A neutral Ti vacancy in Ti4NbN4 (space group I4/m) (36-atom cell) was studied in r2SCAN+SOC, where its density of states within about 0.4 eV of the Fermi level equals 0.433 states/eV per atom. rhombohedral Ca8Pd6Sr (space group R-3) was studied in GGA-PBEsol, where its lowest optical phonon at the zone centre (negative if imaginary) equals 55.08 cm⁻¹. NiPd3Ti4 (space group Cm) was studied in EAM (force field) (remark: doubtful), where its volume equals 16.1 Å³/atom. Within PET-MAD-S 1.6 (machine-learned potential), a neutral H interstitial in Y2Pt2Pd4B (space group I4/mmm) (36-atom cell, from the pure elements) is found to have a formation energy of 0.60 eV. Within GGA-PBEsol, tetragonal Al3CuNi4 (space group P4/mmm) is found to have a lowest optical phonon at the zone centre (negative if imaginary) of 116.4 cm⁻¹. Within DFT-LDA, an iodine-for-chlorine substitution in a sheet of Cl2O2Os (1 out of 8) is found to have a density of states within about 0.4 eV of the Fermi level of 0.730 states/eV per atom. Within HSE, the (110) surface of Sc3AuGa2 (space group P4/mmm) (7.2 Å film) is found to have a work function of 3.98 eV. Within GGA-PBEsol, a (001) film of MgO4Ru (~8 Å thick ({101} of the parent tetragonal lattice), outermost O replaced by S) is found to have a mean distance to the nearest neighbour of 1.904 Å, a height between the outermost atoms of 7.963 Å and a distance from a replaced site to the nearest atom of the rest of the film of 2.175 Å.